Simulation summary

Compound	Space group	System	Method	Remark	Computed band gap [eV]
Sc2S2Te	Immm	(010) surface, 10.1 Å film	HSE06 hybrid DFT	-	2.1
monoclinic Al3Cu2Sr4 (010)	C2/m	8.0 Å slab	HSE06 hybrid DFT	-	0.0
rhombohedral InYSe2 (11-20)	R3m	8.1 Å slab	DFT (PBEsol)	-	1.3
AgAuPdSn	P3m1	(11-20) surface, 6.2 Å film	HSE06 hybrid DFT	-	0.0
Nb3WC4	R-3m	(11-20) surface, 4.7 Å film	HSE12	-	0.0
rhombohedral CuK4RbSb2	R-3m	-	HSEsol	-	1.3
triclinic InCsBr3 (010)	P-1	7.5 Å slab	DFT-LDA	-	2.8
Zr3Ni4BiAsSb2	I222	-	r2SCAN0	-	1.3
orthorhombic PdRh4 (001)	Immm	6.7 Å slab	r2SCAN+D3(BJ)	-	0.0
orthorhombic Ga2PtZr	Pnma	-	r2SCAN+SOC	-	0.0
Sr6SeTe5	C2/m	-	HSE06 hybrid DFT	-	2.5
Y5Au4Al	P4/mmm	(101) surface, 13.9 Å film	HSE06 hybrid DFT	-	0.0
monoclinic Bi3SbS2Se2Te2	Cm	-	HSE06+D3(BJ)	-	0.4
Cs2ReFBr5	I4mm	(100) surface, 7.5 Å film	DFT (PBEsol)	not the ground state	0.9
rhombohedral BiInRb2Br6	R3	-	SOGGA11-X	-	3.8
rhombohedral YLaO3 (10-11)	R-3	9.8 Å slab	HSE06 hybrid DFT	-	3.9
tetragonal Hg4CdS2Se3	I-4m2	-	HSE06 hybrid DFT	-	0.2
HfPd4Zn5	P4/mmm	(110) surface, 6.5 Å film	HISS	-	0.0
Zr6MoAg	C2/m	(100) surface, 11.6 Å film	BEEF-vdW	-	0.0
tetragonal Zn2CdSeTe2 (100)	I-4m2	4.3 Å slab	HSEsol	-	2.6
trigonal AlGa2InP4 (11-20)	P3m1	5.9 Å slab	r2SCAN meta-GGA	-	1.4
NbW8	-	(100) film, about 10 Å thick, with Ta for the outermost W	HSE06 hybrid DFT	-	0.0
In3Ga2As4Sb	Cm	(010) surface, 4.2 Å film	DFT (PBEsol)	-	1.4
Te3SeO8	Pm	-	GW (G0W0@r2SCAN)	-	5.0